Simulation summary

HSE06 ΔSCF on r2SCAN geometries gives the v_O-Mg_Al associate in rhombohedral perovskite lanthanum aluminate (charge -1, atom: Al with 5 O at 1.91 Å, 1.9 Å from the defect) (remark: such values missed their lab check, which had only other elements) a ΔBE(Al 2p) vs. defect-free bulk of -0.66 eV.
RPBE//rev-vdW-DF2 gives Ru(dmpd)2(ads) → Ru(CH3C(CH)CHC(CH2)CH3)(dmpd)(ads) + H(ads) on Ru(10-15) bearing 5.9 NH per square nanometre (1.69 nm² cell, dmpd: 2,4-dimethylpentadienyl) (remark: the layer rearranges into a higher form than its reference, and a lower one may exist; the search may have missed a lower arrangement of the layer; the reactant is unbound in this method, so this means little) an E_TS − E_IS, with the adsorbed reactant as initial state of 0.38 eV.
ωB97M-V//r2SCAN+rVV10 gives the reaction Al* + F* + H2O(g) → Al(OH)* + HF(g) at a top Al atom (originally bonded to 5 F) on five-coordinate site of α-AlF3(01-12) (1.92 nm² cell) (remark: not checked against measurements) a reaction energy ΔE for taking up the ligand of 0.05 eV.
B3LYP-D4/C-PCM gives the third transition state in the aqueous cleavage of the Ge-O bond of GeF3-OSi(OH)3 (a cluster model of a silicate of Ge) by acid hydrolysis with H3O⁺ (3 further explicit waters, etchant at 1 mol/L, associative path; at this point: H transfer) a Ge-O bond distance (bond to the leaving group) of 1.935 Å and a magnitude of the imaginary vibrational frequency of 362 1/cm.
rev-vdW-DF2 predicts that the reaction Ir(cyclo[CCH2CH2CHCHCH2CH2CH])(Cp)* → Ir(Cp)* + cyclo[CCH2CH2CHCHCH2CH2CH]* on Ir(100) (remark: this method missed its lab check; an adsorbate's ring lies on the surface, and has nearly left its metal; the saddle is mainly another motion than the bond's breaking; further bonds break past the saddle) has an E_TS − E_IS, with the adsorbed reactant as initial state of 1.07 eV.
HSE06 hybrid DFT predicts that the v_O-Ga_Hf associate in HfZrO4 (HZO) in No. 7 (on the O site with 2 Hf + 1 Zr neighbours at a mean 2.11 Å, net spin 0 μB at charge -1 and 1 μB at charge -2) has an ε(-/2-) − E_v of 5.12 eV and an E_c − ε(-/2-) of 0.50 eV.
r2SCAN + harmonic transition-state theory predicts that interstitial C (C_i) diffusion in NiSi2 (nickel disilicide) in No. 225 (under 1 bar each of CH4 and H2, as if the solution stayed dilute and no compound formed) (remark: not checked against measurements) has a log₁₀ of the permeability Φ (atoms m⁻¹ s⁻¹) at 100 °C of -38.6, a log₁₀ of the permeability Φ (atoms m⁻¹ s⁻¹) at 400 °C of -8.9 and a log₁₀ of the permeability Φ (atoms m⁻¹ s⁻¹) at 800 °C of 5.2.
r2SCAN meta-GGA predicts that monolayer SiS (SnS type) (relaxed from a polar start) (remark: not checked against measurements; another form is lower than the polar one) has a valence band edge E_v relative to the vacuum above the top surface of -5.516 eV and a conduction band edge with respect to the vacuum level above the slab of -3.877 eV.